When interstitial H in amorphous In-Zn oxide (In:Zn = 1:2) (156-atom sample no. 7, Fermi level at the conduction band minimum, against ½H2) is calculated with r²SCAN (remark: a learned potential made the glass; not checked against measurements), the energy of formation at the most favourable site (charge -1, only the hydride included at -1) is 0.93 eV.

We ran HSE06 (relaxed in HSE06) on amorphous indium zinc oxide (In:Zn = 1:3 in atomic ratio) with interstitial hydrogen (153-atom supercell, sample 7, E_F at the CBM, referenced to ½H₂) (remark: a learned potential made the glass; not checked against measurements) and found that its formation energy at the most stable site in charge state +1 is -1.41 eV, its energy of formation at the most favourable site (charge -1, only the hydride included at -1) is 0.92 eV and its ΔE_f of OH adjacent to two trapped electrons at its lowest-energy site (q = -1) is 0.47 eV.

When O vacancy in amorphous Ga–Zn–O with a cation ratio Ga:Zn of 1:2 (156-atom supercell, sample 2, E_F at the CBM, referenced to ½O₂) is calculated with DD-PBE0 (remark: a learned potential made the glass; not checked against measurements; corrected for the glass's own relaxation), the formation energy at the most stable site in charge state 0 is 3.10 eV.

We ran HISS on H_i defect in amorphous In-Ga-Zn oxide, cation ratio In:Ga:Zn = 1:1:4 (156-atom supercell, sample 4, E_F at the CBM, referenced to ½H₂) (remark: a learned potential made the glass; not checked against measurements; includes a lasting rearrangement of the glass) and found that its ΔE_f of OH adjacent to two trapped electrons at its lowest-energy site (q = -1) is -1.42 eV.